Formula; Space group; Case; Theory; Remark; Result
free-standing (111) slab of polar orthorhombic (Pca21) ZrO2 with 5 cation layers; -; polar c axis, -1.5% in-plane biaxial strain, 1 OH⁻ on the P+ face and 1 H⁺ on the P− face per 44 Å²; r2SCAN+rVV10; not checked against measurements; "polar displacement in the film's middle as a share of the bulk's (along the bulk's direction) 102 %; polar displacement of the cations relative to the anions in the film's middle (in-plane magnitude) 0.241 Å; polar displacement of the cations relative to the anions in the film's middle (toward the positive face) 0.189 Å"
ScAl; Pm-3m; Sc monovacancy (V_Sc); RPBE + dilute-defect thermodynamics; not checked against measurements; effective formation energy at low temperature (stoichiometric crystal) 0.57 eV
gas-phase reaction SiCl3(dmae) → SiCl3 + dmae; -; dmae: 2-dimethylaminoethoxo; r2SCAN-D4//PBE0-D3(BJ); not checked against measurements; bond dissociation enthalpy at 298 K 434.6 kJ/mol
the reaction SiClF* → SiF* + Cl* on Si/Ti-terminated Ti5Si3(0001); -; -; rev-vdW-DF2; "the program warned about an electronic state; the barrier may be too low, as DFT didn't follow the whole path"; "Si-Cl distance in the transition state (breaking bond) 2.89 Å; magnitude of the transition state's imaginary frequency (rigid slab) 15 cm-1; net Bader charge on the adsorbate in the transition state -1.06 e; zero-point correction to the forward barrier -0.02 eV"
amorphous SiO2 with 4.1 OH per nm²; -; "N atom (bonded to 2 C and Al; accepting an H bond from O) of intact adsorbed Al(NMe2)3, coverage 0.69 per nm²"; HSE06 ΔSCF on r2SCAN+rVV10 geometries; "not checked against measurements; one small patch, and a learned potential made the glass; the surface is metastable, as it has a lower form; at best metastable, as a reacted form is lower"; core-level N 1s binding-energy shift (relative to N bonded to 2 C and Al in gaseous Al(NMe2)3) 0.59 eV
reaction tmeda* → CH3N(CH3)CH2CHN(CH3)CH3* + H* on Ni/Si-terminated NiSi(010) (axes b < a < c); -; tmeda: tetramethylethylenediamine; harmonic transition-state theory on r2SCAN+rVV10//rev-vdW-DF2; the same calculation in rev-vdW-DF2 missed its lab check on barriers; "log10 of the forward rate constant in s⁻¹ (200 °C) 2.9; log10 of the forward rate constant in s⁻¹ (300 °C) 4.8; log10 of the forward rate constant in s⁻¹ (400 °C) 6.2; log10 of the backward rate constant in s⁻¹ (300 °C, per site at unit coverages) -4.5; log10 of the reaction probability per collision from the gas (300 °C) 0.0"
gas-phase reaction BFCl2 → BCl2 + F; -; -; a collision-limit estimate on PBE0-D3(BJ); not checked against measurements; "log10 of an upper bound on the high-pressure rate constant in s⁻¹ (200 °C) -56.6; log10 of an upper bound on the high-pressure rate constant in s⁻¹ (300 °C) -43.7; log10 of an upper bound on the high-pressure rate constant in s⁻¹ (400 °C) -34.7"
bare Ru(0001); -; band of the antisymmetric deformation of CH3 bonded to O (2 modes per cell) at the reacting site before the step OMe* + H* → MeOH (earlier: MeOH dissociates at a bond to H), 1.0 nm² cell; rev-vdW-DF2; not checked against measurements; infrared intensity (per cell, field normal to the surface) 0.0 km/mol
Si–C bond cleavage in the SiC or SiCO cluster model Si(CH2SiH3)2(OH)-CH2SiH3 by OH⁻ in aqueous solution; -; plus 3 explicit H2O, etchant conc. 1 M, proceeding associatively; r2SCAN-D4/SMD//B3LYP-D4; "this method missed its lab check; the change with temperature is unreliable"; log10 of the Eyring rate per bond in s⁻¹ (80 °C, 1 mol/L of etchant) -6.0
splitting of a free NHF molecule into neutral NF and H fragments; -; -; B2GP-PLYP-D3(BJ)//ωB97X-D3(BJ); not checked against measurements; bond dissociation energy at 0 K 3.07 eV
amorphous In-Ga-Zn oxide (In:Ga:Zn = 2:3:1); -; "O atom (bonded to 2 In, 1 Ga and 1 Zn; 3.88 Å from the defect) at interstitial H (charge -1; as a hydroxyl; nearest metals Ga at 2.5 Å, Ga at 2.7 Å, In at 2.8 Å, In at 3.0 Å and Ga at 3.2 Å)"; r²SCAN; "such values missed their lab check; a learned potential made the glass; it may ionize in a larger cell; metals trap two of the electrons, and in HSE06 such forms are almost never as stable as charge +1"; "quadrupole coupling C_Q of ¹⁷O -3.12 MHz; field-gradient asymmetry η 0.66"
gas-phase oxidative addition of N2H4 to RhCl(PF3) to form Rh(NH2)2Cl(PF3); -; -; transition-state theory with Eckart tunneling on PW6B95-D3(BJ)//ωB97X-D3(BJ); "the same calculation in ωB97M-V missed its lab check on rates; needs a change of spin, so may be far slower; may be far slower at low pressure; a path in another spin may be far faster"; "log10 of the rate constant in cm³ molecule⁻¹ s⁻¹ (100 °C, triplet path, high-pressure limit) -20.9; log10 of the rate constant in cm³ molecule⁻¹ s⁻¹ (200 °C, triplet path, high-pressure limit) -19.5; log10 of the rate constant in cm³ molecule⁻¹ s⁻¹ (300 °C, triplet path, high-pressure limit) -18.5; log10 of the rate constant in cm³ molecule⁻¹ s⁻¹ (400 °C, triplet path, high-pressure limit) -17.8"